Simulation summary

* amorphous In-Ga-Zn oxide (In:Ga:Zn = 2:1:2), In atom (bonded to 6 O; 3.56 Å from the defect) at interstitial H (charge -1; as a hydroxyl; nearest metals Ga at 2.3 Å, In at 2.4 Å, In at 2.6 Å, Zn at 2.7 Å and In at 2.9 Å): HSE06 on r2SCAN geometries (remark: such values missed their lab check, which had only other elements; a learned potential made the glass; metals trap two of the electrons, and in HSE06 such forms are almost never as stable as charge +1) ¹¹⁵In NMR quadrupolar coupling parameter C_Q 146 MHz
* aqueous acid attack by H3O⁺ on cluster-modeled GeO2 (Ge(OH)3-OGe(OH)3) with hydrolytic Ge-O bond rupture, 3 additional explicit water molecules, 1 M etchant, associative mechanism: ωB97M-V/C-PCM//B3LYP-D4 (remark: this method missed its lab check; probably too high, as the hydronium must stay beside the bond) ΔG of the product complex vs. separated reactants (25 °C) 48.9 kJ/mol
* SiH3 adsorbed on Mo(110) with an O precoverage of 8.0 nm⁻², supercell area of 1.12 nm²: r2SCAN+rVV10//rev-vdW-DF2 (remark: the same calculation in rev-vdW-DF2 missed its lab check on clean surfaces; the layer rearranges into a higher form than its reference, and a lower one may exist; an adsorbed state may be short-lived) formation energy (reference species: SiH4(g), H2(g)) -1.46 eV, ΔE_ads relative to the clean surface (positive = weaker adsorption) 0.91 eV
* gas-phase ion-pair formation e⁻ + WOCl4(NCMe) → WOCl3(NCMe)⁺ + Cl⁻ + e⁻, NCMe: acetonitrile: PBE0-D3(BJ)//ωB97X-D3(BJ) (remark: not checked against measurements) thermochemical threshold Eth(0 K) 6.45 eV
* C49-TiSi2(021) slab (bulk axes a < c < b) with a layer of Br adatoms on its Si-terminated surface, supercell area of 1.36 nm²: RPBE//rev-vdW-DF2 (remark: not checked against measurements; the surface itself rearranges) average formation energy per adsorbate at a coverage of 8.8 nm⁻², relative to gas-phase Br2 -1.17 eV, average formation energy per adsorbate at a coverage of 9.6 nm⁻², relative to gas-phase Br2 -1.06 eV
* isolated neutral Ne–Ta diatomic system, energies in the center-of-mass system, collision at zero impact parameter, lowest state found: scalar-relativistic ωB97M-V (remark: not checked against measurements) distance of closest approach at 1000 eV 0.510 Å, distance of closest approach at 3000 eV 0.349 Å
* 8-formula-unit anatase TiO2 cell containing 4 Y_Ti and 2 oxygen vacancies (V_O), lowest-energy config. found, stress = 0, SG C2/c, ideal anatase axes, a ≤ b: PBEsol on r2SCAN+rVV10 geometries (remark: this method missed its lab check; the anatase cell is probably only metastable; the anatase cell is partly reconstructed) optical dielectric constant along the a axis 4.20, ε∞ (E ∥ b) 4.17, high-frequency relative permittivity parallel to the c axis 4.24
* niobium [Im-3m], Hf_{Nb}: r2SCAN + defect scattering theory specific residual resistivity (dilute limit) 1.01 μΩ cm per at.%
* reaction Rh(Me-amd)(CO)2(g) → Rh(s) + CH3NC(CH3)NCH2(g) + 2 CO(g) + 1/2 H2(g), Me-amd: N,N'-dimethylacetamidinate: optB88-vdW//rev-vdW-DF2 (remark: this method missed its lab check, putting depositions too far uphill) reaction energy (electronic) 2.44 eV, ΔG at 200 °C with each gas at 1 bar 0.52 eV, ΔG at 300 °C with each gas at 1 bar 0.17 eV, ΔG at 400 °C with each gas at 1 bar -0.17 eV
* H2/Al3Sc(111) adsorption system (Al/Sc-terminated, 13.8 Al/nm² preadsorbed), supercell area of 1.16 nm²: rev-vdW-DF2 r(H–H) within the adsorbate 0.75 Å
* alpha-tin monoxide [P4/nmm], Ru_{i}: DD-RSH-CAM (remark: an unsure finite-size correction; a lower state may be missing; less sure for a partly filled d or f shell; a charge may not be stable; the host's gap may be too wide; this method missed its lab check) (2+/+) thermodynamic transition level above the valence band edge 0.28 eV, (2+/+) thermodynamic transition level below the conduction band edge 0.22 eV, (+/0) thermodynamic transition level above the valence band edge 0.47 eV, (+/0) thermodynamic transition level below the conduction band edge 0.03 eV
* wurtzite zinc oxide, Al_{Zn}-V_{Zn} associate, charge +1, spin 1, about Cs symmetry, nucleus: O with 3 Zn at 2.00 to 2.01 Å, with the most spin, mean of 2 alike: HSE06 site-projected net spin of p character (PAW sphere) 0.681 electrons
* amorphous In-Ga-Zn oxide (In:Ga:Zn = 1:1:2), In atom (with a share of the trapped electrons; neighbours O at 2.12, 2.16, 2.19 and 2.48 Å; nearest metal Zn at 2.58 Å; 1.81 Å from the defect) at an O vacancy (charge 0; the missing O was bonded to 3 In and 1 Zn; nearest metals In at 1.8 Å, Zn at 1.8 Å, In at 2.2 Å, In at 2.9 Å and Zn at 3.7 Å): HSE06 ΔSCF on r2SCAN geometries (remark: not checked against measurements; a learned potential made the glass) core-electron binding energy shift ΔCEBE of In 3d from the In mean in the defect-free film -0.16 eV
* gaseous CoOBr2, name: dibromooxocobalt: r2SCAN-D4//ωB97X-D3(BJ) (remark: not checked against measurements; the double hybrid and the other functionals disagree) EA (adiabatic) 3.92 eV
* the reaction SiF2I* → SiFI* + F* on Si-terminated hexagonal MoSi2(10-11): r2SCAN+rVV10//rev-vdW-DF2 (remark: the same calculation in rev-vdW-DF2 missed its lab check) Ea from the adsorbed reactant 0.28 eV
* a-In-Ga-O (In:Ga = 2:1) containing an F_i defect, q = -1, fluoride, d(F–Ga) = 2.19 Å, d(F–In) = 2.25 Å, 2.32 Å: r2SCAN (remark: a learned potential made the glass) highest harmonic vibrational frequency of the defect atoms (host fixed) 345 cm-1, net charge on that F (Bader partitioning) -0.81 e
* bare (111)B face of GaAs reconstructed with 2×2 periodicity, reaction In(CH3)3(g) → In(CH3)2* + CH3* (dissociative adsorption) at two atoms of one trimer (bare As and bare As), 1.66 nm² supercell: HSE06-D3(BJ)//r2SCAN+rVV10 (remark: r2SCAN+rVV10 missed its lab check on barriers; other bonds change too) reverse barrier 0.78 eV
* Zn on Ta's site in amorphous TaC, mean over sites: PBEsol on r2SCAN geometries (remark: not checked against measurements; a learned potential made the glass; some hops differ from the host atom's; only 1 site gave a value; sites were chosen for an easy hop of the host's atom) solute–vacancy binding energy for an adjacent Ta vacancy (positive = attraction) 0.49 eV
* isolated neutral Be–Cr diatomic system, energies in the center-of-mass system, collision at zero impact parameter, lowest state found: scalar-relativistic LDA (remark: not checked against measurements) distance of closest approach at 1000 eV 0.286 Å, distance of closest approach at 3000 eV 0.1683 Å
* SiMe3F adsorbed on Si0.5Ge0.5(100)-(2×1), with one H on each dimer atom, molecular adsorption, coverage 0.82 nm⁻²: RPBE-D3//r2SCAN+rVV10 (remark: not checked against measurements; one random arrangement of the alloy) electronic adsorption energy ΔE_ads, exothermic negative -0.33 eV
* LaMg3 [Fm-3m], r2SCAN structure: HSE06 average Fermi velocity 6.97 ×10⁵ m/s
* gaseous BCl2(dmp), name: dichloro(3-dimethylaminopropyl)borane: binary-encounter-Bethe (BEB) theory on Hartree-Fock orbitals with an ωB97M-V threshold (remark: not checked against measurements) σ_ion (total, electron impact, 70 eV) 22.6 Å², σ_ion (total, electron impact, 100 eV) 22.0 Å², σ_ion (total, electron impact, 200 eV) 17.4 Å², σ_ion (total, electron impact, 500 eV) 10.2 Å², σ_ion (total, electron impact, 1000 eV) 6.14 Å²
* Ga dangling bond back-bonded to three As atoms near the Al2O3/In0.5Ga0.5As(110) interface, 0.8 Å into In0.5Ga0.5As from interface 2, bottom In0.5Ga0.5As (110) face / Al2O3: HSE06 (remark: one site in one model; one charge is only metastable; this method failed its lab check on Si and SiC) position of the vertical -1 → 0 level above the top of the valence band of In0.5Ga0.5As 0.64 eV, structural relaxation energy after vertical charging, q = -1 to q = 0 0.60 eV, mass-weighted distortion ΔQ (0/-1) 5.8 amu^½ Å
* hexagonal wurtzite BeO, σij = 0 for all components: r2SCAN+rVV10 volume/cation 13.64 Å^3, unit-cell c/a ratio 1.625, internal parameter u averaged over the cell 0.3776
* a-GaZnO (Ga:Zn = 1:2), Ga atom (neighbours O at 1.82, 1.82 and 1.88 Å; H at 1.64 Å; nearest metal Zn at 2.80 Å; 1.64 Å from the defect) at an O vacancy holding two H (charge 0; as two H on metals; the missing O was bonded to 2 Ga and 1 Zn; nearest metals Ga at 1.8 Å, Zn at 2.0 Å, Zn at 2.5 Å, Zn at 2.6 Å and Zn at 3.5 Å): r2SCAN (remark: such values missed their lab check; a learned potential made the glass; includes a lasting rearrangement of the glass; the sign means little, as η is near 1) NQCC C_Q for Ga-71 11.9 MHz, EFG asymmetry parameter η 0.96
* amorphous Ta2O5 film surface with an areal OH density of 4.7/nm², trimethoxy(propyl)silane adsorbed, surface cell area 1.27 nm²: ωB97M-V//r2SCAN+rVV10 (remark: not checked against measurements; one patch of a glass that a learned potential made; the slab has a lower form) adsorption energy of the intact molecule, negative when bound -1.74 eV
* aqueous cleavage of the Si-O bond of SiF2-O in the ring SiF2O(SiH2O)2 (a cluster model of strained SiO2) by F⁻, 3 additional explicit water molecules, 1 M etchant, associative mechanism: r2SCAN-D4/SMD//B3LYP-D4 (remark: this method missed its lab check) Gibbs free energy of activation ΔG‡ at 25 °C for the greatest climb from the reactants or any previously reached minimum 26.0 kJ/mol, log10 of the Eyring rate constant per bond (s⁻¹) at 25 °C and 1 M etchant 8.2
* H2O2-induced oxidation in water of the Ge–Si linkage in a GeHF2–SiH3 cluster representing SiGe, +3 explicit H₂O, c(etchant) = 1 mol/L, stepwise oxidation, alternative to the most favorable path found: LC-ωPBE-D3(BJ)/SMD//B3LYP-D4 (remark: this method missed its lab check; rough, as a constrained structure stands in for a saddle; ωB97M-V's barriers for Ge and SiGe are far above those from measured etch rates) Gibbs free energy of activation ΔG‡ at 25 °C for the greatest climb from the reactants or any previously reached minimum 131.1 kJ/mol
* gas-phase ion-pair formation e⁻ + YCl2(OMe) → YCl(OMe)⁺ + Cl⁻ + e⁻: B2GP-PLYP-D3(BJ)//ωB97X-D3(BJ) (remark: not checked against measurements) thermochemical threshold Eth(0 K) 7.73 eV
* Ge-O• centre near the interface of GeO2 on Ge(001), model 2, 4.3 Å from interface 2 on the amorphous GeO2 side, EF at the valence-band top of Ge, relative to molecular H2: HISS (remark: one site in one model; not checked against measurements) defect formation energy with the hydrogen-passivated site as the starting structure, charge 0 3.23 eV, defect formation energy with the hydrogen-passivated site as the starting structure, charge -1 2.47 eV
* the gas-phase dissociation HfCl(OEt) → Hf(OEt) + Cl: B2GP-PLYP-D3(BJ)//ωB97X-D3(BJ) (remark: not checked against measurements; the spin-orbit correction may lower a closed shell slightly too much) ΔE_diss(0 K) 5.30 eV
* reaction HMe-amd* → Me-amd* + H* on Co/Si-terminated CoSi(100), HMe-amd: N,N'-dimethylacetamidine, Me-amd: N,N'-dimethylacetamidinate: harmonic transition-state theory on rev-vdW-DF2 (remark: this method missed its lab check on barriers) 200 °C forward rate constant, log10(k/s⁻¹) 8.8, 300 °C forward rate constant, log10(k/s⁻¹) 9.7, 400 °C forward rate constant, log10(k/s⁻¹) 10.4, log10 of the reverse reaction rate per site in s⁻¹ at unit coverages and 300 °C 4.1, log10 of the fraction of gas-phase collisions with the surface that lead to reaction at 300 °C 0.0